First-principles data

r2SCAN predicts that La₂Ir₄CuSi₃ (P4̄m2, #115) has an average Bader volume of La of 19.3 Å^3, an average Bader volume of Ir of 22.5 Å^3, an average Bader volume of Cu of 12.2 Å^3 and an average Bader volume of Si of 11.7 Å^3.
HSE06 gives Eu₄CmO(BO₃)₃ (Cm, #8) a calculated band gap E_g of 1.76 eV.
r2SCAN predicts that Ag₂H₂F₅ (C2/m, #12) has a V/N of 13.3 Å3/atom.
r2SCAN predicts that ScRuSbO₆ (P4₂nm, #102) has a CBM effective mass of 4.50 m₀.
r2SCAN predicts that SrMg₂Ir₂ (I4/mmm, #139) has an average Sr Bader charge of 1.39 e, an average Mg Bader charge of 1.50 e and an average Ir Bader charge of -2.20 e.
HSE06 gives Cs₃RbAu₂Sb₂ (Pm, #6) a calculated lowest direct bandgap of 1.63 eV, a calculated band gap with SOC of 1.46 eV and a calculated min. direct gap (incl. SOC) of 1.58 eV.
r2SCAN gives Zr3Ru2Ag (P4/mmm) a reflectivity at 450 nm of 46 %, a reflectivity at 550 nm of 52 %, a reflectivity at 633 nm of 55 % and a reflectivity at 650 nm of 56 %.
r2SCAN gives Y₄AuSeS₂ (P2/m, #10) an electric field gradient (EFG) V_zz at selenium nuclei of 4.15 ×10²¹ V/m² and a η_Q(Se) of 0.47.
r2SCAN predicts that Mg₃RhAu₂In₃ (P6̄2m, #189) has a hyperbolic spectral bandwidth Δ(ħω) of 0.00 eV and an average interband ε₂ between 800 and 2500 nm of 45.
r²SCAN+rVV10 predicts that Ba3Al2S6 (C2/c) has an electron effective mass m_e* at 13° from c of 1.3 m₀, an electron effective mass along b of 1.4 m₀ and an electron eff. mass (13° off the (100) normal) of 3.0 m₀.
r2SCAN predicts that Er₂ReB₆ (Pbam, #55) has an optical dielectric constant (real part, 633 nm) of 10 and an optical dielectric constant (imaginary part, 633 nm) of 12.
r²SCAN+U predicts that Li3Cr3GeO8 (R-3m) has a conduction-band effective mass parallel to the ab plane of 1.9 m₀.
r2SCAN predicts that Cu2Ti5S10 (P-1) has a C45 of 3.4 GPa, a C46 of 4.4 GPa and a C56 of 18.2 GPa.
r2SCAN gives V₂FeRu₃ (P4/mmm, #123) a V 3d orbital occupancy per atom of 3.8, a centroid of the occupied V 3d PDOS (E_F = 0) of -2.87 eV, a Fe 3d orbital occupancy per atom of 6.4, a centroid of the occupied Fe 3d PDOS (E_F = 0) of -3.86 eV, a Ru 4d orbital occupancy per atom of 7.3 and a centroid of the occupied Ru 4d PDOS (E_F = 0) of -3.34 eV.
r2SCAN gives MgPt₇Ge₂ (I4/mmm, #139) an electric field gradient (EFG) V_zz at magnesium nuclei of -0.09 ×10²¹ V/m², a η_Q(Mg) of 0.00, a Mg NQCC (absolute value) of 0.435 MHz, a Mg NQR frequency ν_NQR (highest line) of 0.130 MHz, an electric field gradient (EFG) V_zz at germanium nuclei of 1.13 ×10²¹ V/m² and a η_Q(Ge) of 0.00.
r2SCAN predicts that LaTm₃S₆ (P2₁/m, #11) has a shear modulus of 38.8 GPa, a Young's modulus (Y) of 100 GPa, a Poisson ratio of 0.29, a D_calc of 5.99 g/cm^3, a bulk modulus −V(∂P/∂V) of 79.0 GPa and a universal anisotropic index of 0.20.
r²SCAN+rVV10 predicts that Ba8RhPt3 (R-3m) has a reflectivity at 450 nm of 28 %, a reflectivity at 550 nm of 40 %, a reflectivity at 633 nm of 37 % and a reflectivity at 650 nm of 37 %.
r2SCAN predicts that Ag4AuIn (C2/m) has a reflectivity at 450 nm of 67 %, a reflectivity at 550 nm of 72 %, a reflectivity at 633 nm of 85 % and a reflectivity at 650 nm of 86 %.
r2SCAN predicts that Cu₃FeS₄ (I4̄2m, #121) has a ρλ figure of merit along the worst transport axis of 19.8 ×10⁻¹⁶ Ω m² and a current spin polarisation P of 98 %.
HSE06 gives TiFe3Si2 (P-3m1) a calculated lowest direct bandgap of 1.27 eV and a calculated band gap with SOC of 1.22 eV.
r²SCAN+rVV10 predicts that C₂₀H₁₂Cd₃N₁₄S₆ (P1̄, #2) has a C–H nearest-neighbor distance of 1.08 Å, a C–N nearest-neighbor distance of 1.17 Å, a closest N–N contact distance of 1.36 Å, a C–S nearest-neighbor distance of 1.63 Å and a Cd–N nearest-neighbor distance of 2.23 Å.
r2SCAN predicts that Mg3NbPt4 (P4/mmm) has an optical dielectric constant (real part, 633 nm) of -8.5 and an optical dielectric constant (imaginary part, 633 nm) of 18.
r2SCAN predicts that Pt₂CrAl (P4/mmm, #123) has an interband ε_2 at 3 eV of 15 and an interband ε_2 at 5 eV of 7.8.
r2SCAN predicts that RbSmO₂ (R3̄m, #166) has a shear modulus of 46.9 GPa, a Young's modulus (Y) of 118 GPa, a Poisson ratio of 0.26, a D_calc of 6.12 g/cm^3, a bulk modulus −V(∂P/∂V) of 80.8 GPa and a universal anisotropic index of 0.78.
r2SCAN gives Cr₃Co₅ (Cmmm, #65) an optical dielectric constant (real part, 633 nm) of 1.5 and an optical dielectric constant (imaginary part, 633 nm) of 32.
r²SCAN+rVV10 shifted to the HSE06 gap gives Rb₅NdO₄ (Pmmn, #59) a static refractive index n(0) of 1.72, a clamped-ion dielectric permittivity ε(∞) of 2.94, a 589 nm refractive index of 1.76, a long-wavelength birefringence of 0.025, a birefringence at 589 nm of 0.029 and a V_d of 24.
r²SCAN+U gives Na2AlCrO4 (P2/m) a hole effective mass along b of 2.0 m₀, a hole effective mass at 8° from [101] of 5.1 m₀ and a hole effective mass at 3° from [101̄] of 22 m₀.
r²SCAN+rVV10 predicts that C₂₀H₁₇NO₂ (P1, #1) has a VB1–VB2 splitting of 0.13 eV.
r2SCAN gives CoPTe (Pmn2₁, #31) a plasma frequency of 1.28 eV, a v_F,rms of 3.31 ×10⁵ m/s, a bulk resistivity × electron mean free path of 107 ×10⁻¹⁶ Ω m², a plasma frequency along the direction where it is lowest of 1.15 eV, a max. plasma freq. of 1.47 eV and a ρλ product along the best axis of 92.0 ×10⁻¹⁶ Ω m².
r²SCAN+rVV10 shifted to the HSE06 gap predicts that C9H9NO4 (P-1) has a static refractive index n(0) of 1.74, a clamped-ion dielectric permittivity ε(∞) of 3.04, a 589 nm refractive index of 1.79, a long-wavelength birefringence of 0.232, a birefringence at 589 nm of 0.273 and a V_d of 20.
r2SCAN predicts that Ba2Zn5In (Cmcm) has a Ba 5p orbital occupancy per atom of 6.0, a centroid of the occupied Ba 5p PDOS (E_F = 0) of -13.67 eV, a Zn 3d orbital occupancy per atom of 10, a centroid of the occupied Zn 3d PDOS (E_F = 0) of -7.34 eV, an In 5s orbital occupancy per atom of 1.7 and a centroid of the occupied In 5s PDOS (E_F = 0) of -5.25 eV.
r²SCAN+rVV10 gives In2GaAs3 (I-4m2) a bulk modulus of 64 GPa.